{"compound": "MgRb2Se2SiTe2", "space_group": "P2_12_12", "method": "r²SCAN+rVV10", "net magnetization [μB per atom]": 0.00}
{"compound": "Sr4As2O", "space_group": "P4/nmm", "method": "DFT (r2SCAN)", "shear modulus of elasticity [GPa]": 26, "E [GPa]": 64}